First-principles data

CaFeRhC₂ in I4̄m2, no. 119 | r2SCAN | Neel temperature 87 K | mean field temperature 191 K | Curie Weiss temperature -198 K
cubic Na₃SbSe₄ | r2SCAN+rVV10 | bulk modulus 24 GPa
LaAuAl in P6̄m2, no. 187 | r2SCAN | colour CIELAB (L*) 75 | colour CIELAB (a*) -4 | colour CIELAB (b*) 1 | colour CIELAB (C*) 4
HfTa₂N₄ in Cmcm, no. 63 | r2SCAN | field gradient Vzz (Hf) -41.5 ×10²¹ V/m² | field gradient's asymmetry (Hf) 0.95 | quadrupole coupling size (Hf) 3379 MHz | highest NQR line (Hf) 654 MHz | field gradient Vzz (Ta) -2.98 ×10²¹ V/m² | field gradient's asymmetry (Ta) 0.04
Y₂Fe₂Rh₃B₄ in Fmmm, no. 69 | r2SCAN | mean Bader charge (Y) 1.74 e | mean Bader charge (Fe) 0.19 e | mean Bader charge (Rh) -0.82 e | mean Bader charge (B) -0.35 e
Fe₂CrI₈ in Cm, no. 8 | r2SCAN+U+rVV10 | nearest neighbours (Fe–I) 2.50 Å | nearest neighbours (Cr–I) 2.73 Å
TiVAl₆ in P4/mmm, no. 123 | r2SCAN | resistivity times mean free path along worst axis 33.6 ×10⁻¹⁶ Ω m²
CuRhF5 in C2/c | HSE06 | theoretical band gap 3.35 eV